Calculated properties

Task: estimate the DFT-HSE06 result for ordered Zr0.75Hf0.25O2 in C2/c.
Answer: theoretical electronic band gap 5.84 eV

Q: What does DFT-PBEsol give for Ti3V3GeSi2 in P-62m?
A: The theoretical electronic band gap is 0.00 eV.

Task: estimate the WC result for a two-dimensional structure of Hf3S4Se2 (-1.5% biaxial strain in its plane).
Answer: theoretical electronic band gap 0.73 eV

Q: What does HSE06@PBE give for Ge3Hf3N8 in P-6 (-3% biaxial strain in the (0001) plane, other dimensions held)?
A: The theoretical electronic band gap is 2.67 eV.

Q: What does DFT-PBE give for ScYAl2O6 in P-3m1 (at 10 GPa)?
A: The theoretical electronic band gap is 4.15 eV.

Q: What does GW (G0W0@PBE) give for wurtzite zinc sulfide in P63mc?
A: The theoretical electronic band gap is 3.43 eV.
In the lab, it shows a band gap of 3.91 eV (2H, 2 K, gap at Gamma).

Q: What does DFT-PBEsol give for Ge3Si8C in Cm (-4.5% uniaxial strain along [100], other dimensions held)?
A: The theoretical electronic band gap is 0.00 eV.

Task: estimate the DFT-HSE06 result for InSb (indium antimonide) in Fm-3m (on the lattice of InAs).
Answer: theoretical electronic band gap 0.00 eV
Experimentally, unstrained InSb (sphalerite, F-43m) has a band gap of 0.18 eV (at Γ).

Task: estimate the DFT-HSE06 result for Zr2TiSnS8 in C2/c.
Answer: theoretical electronic band gap 0.81 eV

Task: estimate the HSE06@PBE result for ordered In0.75Ga0.25Se in P3m1 (-1% biaxial strain in the (0001) plane).
Answer: theoretical electronic band gap 1.16 eV

Task: estimate the HSE06@PBE result for Al2PAs in P-4m2 (+1% uniaxial strain along [110]).
Answer: theoretical electronic band gap 2.09 eV

Q: What does DFT-r2SCAN give for Ge2Sc2Te5 in P-3m1?
A: The theoretical electronic band gap is 0.72 eV.

Q: What does DFT-HSE06 give for InGaPAs in R3m (-2.4% biaxial strain in the (0001) plane)?
A: The theoretical electronic band gap is 0.94 eV.

Q: What does GW (G0W0@PBE) give for perovskite barium stannate (started as R3m)?
A: The theoretical electronic band gap is 2.06 eV.
Experimentally, it has a band gap of 2.99 eV (cubic perovskite, single crystal, 297 K, indirect, optical transmission).

Q: What does DFT-PBE give for LiCuHgI4 in P222 (remark: doubtful)?
A: The theoretical electronic band gap is 0.75 eV.

Q: What does PBE0@PBE give for CuAu-ordered Al0.5Ga0.5N?
A: The theoretical electronic band gap is 4.82 eV.